Computed values

According to DFT (r2SCAN), a Ni interstitial defect in zircon (ZrSiO4) (at the energy minimum of the migration path) (remark: not checked against measurements) has a relaxation volume for q = +2, EF at the VBM of 7.6 Å³ and a trace of the relaxation volume tensor for q = +2, EF at the CBM of 16.4 Å³.
According to HSE06-D3(BJ)//r2SCAN+rVV10, the etch step (*N)(*O)2Si(NH2) + HF(g) + HF(g) → (*O)2SiF(NH2) + *NH + HF(g) (HF breaking the Si-N back bond, with a second HF as the proton's relay) on amorphous Si2N2O surface with 1.7 NH2/nm², 3.4 OH/nm² and 3.4 NH/nm² (Si site, starting coordination 2 O (1.63, 1.64 Å) + 2 N (1.71, 1.72 Å), rupture of the 1.72 Å bond, lateral cell area 1.18 nm²) (remark: r2SCAN+rVV10 missed its lab check on barriers; a higher saddle may lie on the way; its edge-sharing tetrahedra may be unusually reactive; one patch of a glass that a learned potential made; one site of one small amorphous model; the saddle covers only part of the step; the surface is metastable, as it has a lower form) has an Ea (from the adsorbed state) of 1.11 eV, a TS energy relative to isolated reactants of -0.53 eV, an Ea,rev (from an intermediate) of 0.65 eV and a max(E_later − E_earlier) over all pairs of states on the reaction pathway, desorption included of 1.21 eV.
According to LAK on r2SCAN geometries, an O atom (bonded to 1 In and 2 Ga; to 1 In and 3 Ga without the defect; 2.69 Å from the defect) at an O vacancy holding one H (charge +1; as H on metal; the missing O was bonded to 3 Ga; nearest metals Ga at 2.0 Å, Ga at 2.1 Å, Ga at 2.2 Å, In at 3.5 Å and In at 3.7 Å) in amorphous indium gallium oxide with an atomic In:Ga ratio of 1:5 (remark: such values missed their lab check; a learned potential made the glass) has a ¹⁷O NMR quadrupolar coupling parameter C_Q of 5.37 MHz.
According to DFT (PBEsol), S diffusion along the coincidence interface of Ru(0001) with Si-terminated 3C-SiC(111) (4:3 supercell match, relative rotation 30°, with the strain (1.4% and 1.4%) applied to SiC) (remark: the same calculation in r2SCAN missed its lab check; an idealized interface) has an energy of substitutional S relative to the lowest-energy S configuration there of 0.00 eV, an energy of the S–vacancy complex on Ru sites above the most stable S configuration there of 1.31 eV and an energy of the S interstitial/interstitialcy relative to the lowest-energy S configuration there of 1.28 eV.
At the DFT (r2SCAN) level, a vacancy of As next to interstitial H in zinc-blende AlAs (space group F-43m) (charge +2, C3v symmetry, atom: the defect's H, with 1 Al as neighbours) shows a highest local vibrational mode (LVM) frequency with only this atom allowed to move of 1511 cm⁻¹, an Einstein wavenumber along the intermediate principal axis (all other atoms fixed) of 522 cm⁻¹ and an Einstein wavenumber along the softest principal axis (all other atoms fixed) of 519 cm⁻¹.
According to optB86b-vdW, a 4-layer stack of GaSe in AbbA CaaC AbbA BaaB stacking (sites lettered from the bottom, anions in capitals) (remark: not checked against measurements; sensitive to the choice of valence shells) has an interlayer binding energy per van der Waals gap of 18.68 meV Å⁻².
According to r2SCAN+rVV10, the reaction O-H* + O-Ta(NtBu)(NEt2)2* → (O)2Ta(NtBu)(NEt2)* + HNEt2 (later ligand exchange; following O-H* + Ta(NtBu)(NEt2)3 → O-Ta(NtBu)(NEt2)2* + HNEt2; the grafted Ta is bonded to two O and one OH of the surface) on monoclinic HfO2(001) bearing 7.6 bridging OH per nm² (hydroxylated) (computational cell spanning 1.06 nm^2) has a TS bond length of the new H-N bond of 1.53 Å, a TS bond length of the scissile O-H bond of 1.10 Å, a TS bond length of the scissile Hf-N bond of 4.96 Å, a TS bond length of the scissile Ta-N bond of 2.14 Å and a lower limit of the transition-state imaginary vibrational frequency of 560 cm⁻¹.
At the HSE06 on r2SCAN geometries level, an O vacancy holding one H (charge 0; as H on metal; the missing O was bonded to 3 In; nearest metals In at 2.1 Å, In at 2.2 Å, In at 2.8 Å, In at 2.9 Å and In at 3.5 Å) in amorphous indium zinc oxide with an atomic In:Zn ratio of 2:1 (remark: not checked against measurements; a learned potential made the glass; the structure isn't a minimum in HSE06; this form is never the stable one in HSE06) shows an RMS field spread σB of the whole In, Ga and H EPR hyperfine pattern about its center of gravity of 267.5 mT, an rms EPR linewidth ΔB_rms (whole pattern, In, Ga and H hyperfine structure, top-contributing nucleus left out) of 179.2 mT and a participation ratio P of the spin distribution (~170-atom cell, whole cell = 1) of 0.048.